[r2SCAN] Sc6Co2Ge (space group P-62m): formation energy from the elements = -0.23 eV per atom
[r2SCAN] silicon monoselenide (space group Cmc2_1, #36): bulk elastic modulus = 22 GPa
[r2SCAN] Sc2NS (space group P6_3/mmc, #194): formation energy from the elements = -2.11 eV per atom
[the RPA on formation and cohesion (on r2SCAN's orbitals)] Ba3Si6O12N2 (space group P-3, #147): atomisation energy per atom within the random phase approximation (RPA) = 6.05 eV per atom, formation energy in the random phase approximation = -2.95 eV per atom